Calculated properties

a shorted capacitor of polar (Pca21) Hf0.5Zr0.5O2 (111) between Ru(0001) electrodes (6 cation planes thick, ordered alloy, hcp Ru strained to fit the film, abrupt single-domain model, polarization counted from cubic fluorite, with 1/2 O removed and 1/2 N added for each outermost cation at its top interface, polarized toward the top interface) was studied in r2SCAN+rVV10 (remark: not checked against measurements), where its shift of the top interface's electron barrier from the stoichiometric interface's equals -0.40 eV.
an orthorhombic (Pca2_1) Hf0.5Zr0.5O2(001) ferroelectric capacitor with W(110) electrodes at zero bias (thickness 8 cation layers, ordered alloy, bcc-W strained to the film's in-plane lattice, single domain, abrupt interfaces, cubic fluorite as the polarization reference, top interface enriched by 1/2 F per outermost cation, polarization pointing down) was studied in RPBE on r2SCAN+rVV10 geometries (remark: not checked against measurements), where its shift of the top interface's electron barrier from the stoichiometric interface's equals -0.17 eV.
Within PBEsol on r2SCAN+rVV10 geometries, an orthorhombic (Pca2_1) Hf0.5Zr0.5O2(001) ferroelectric capacitor with Mo(110) electrodes at zero bias (8 cation planes, ordered cation sublattice, film's in-plane lattice imposed on bcc Mo, abrupt monodomain model, top interface with Y on all outermost cation sites and a deficit of 1/2 O per such site, P (from cubic fluorite) pointing away from the bottom interface) (remark: not checked against measurements) is found to have a shift of the top interface's electron barrier from the stoichiometric interface's of -0.46 eV.